Computed values

In2Al6As7Bi (P3m1) by PET-OMat-S (machine-learned potential) (remark: without LO-TO splitting) -> highest optical phonon frequency at Γ 359 1/cm